First-principles data

Formula	Space group	System	Functional	Remark	Energy of substitution [eV]
ordered Cd0.625Hg0.375Se0.5Te0.5	#6	Zn_Hg defect (site 1 of 3), 1/6 substitution	HSE06	doubtful: it includes the strain energy of another functional's geometry	-0.79